{"compound": "monoclinic Mg₂CoZn₂Cu", "space_group": "C2/m", "method": "RPA@r2SCAN", "formation energy [eV/atom]": -0.1}
{"compound": "triclinic Ga₄AlAs₄N", "space_group": "P1", "method": "HSE06 hybrid DFT", "remark": "doubtful: it includes the strain energy of another functional's geometry", "formation energy [eV/atom]": -0.4}
{"compound": "monoclinic TaTiMo₂", "space_group": "C2/m", "method": "r2SCAN+D3(BJ)-ATM+SOC", "formation energy [eV/atom]": -0.1}
{"compound": "monoclinic CsNa₂SbSeS₃", "space_group": "Cm", "method": "DFT (PBEsol)", "formation energy [eV/atom]": -0.8}
{"compound": "orthorhombic ordered WGe₀.₅Si₁.₅", "space_group": "Amm2", "method": "r2SCAN+rVV10", "formation energy [eV/atom]": -0.2}
{"compound": "rhombohedral NbTa₂C₂", "space_group": "R3̄m", "method": "r2SCAN+SOC", "formation energy [eV/atom]": -0.7}
{"compound": "tetragonal Ta₂Sn", "space_group": "I4/mmm", "method": "DFT (PBEsol)", "formation energy [eV/atom]": -0.1}
{"compound": "trigonal DyFe₂O₆", "space_group": "P3̄1m", "method": "r2SCAN meta-GGA", "formation energy [eV/atom]": -2.0}
{"compound": "triclinic CuInSiTe₃Se", "space_group": "P1", "method": "PET-OMAD-S (machine-learned potential)", "formation energy [eV/atom]": -0.2}
{"compound": "IrAg3", "space_group": "Pm-3m", "method": "DFT (PBEsol)", "formation energy [eV/atom]": 0.4}
{"compound": "MgRuAs", "space_group": "P-62m", "method": "r2SCAN meta-GGA", "formation energy [eV/atom]": -0.4}
{"compound": "orthorhombic La₂YTi", "space_group": "Pmmm", "method": "r2SCAN+SOC", "formation energy [eV/atom]": 0.2}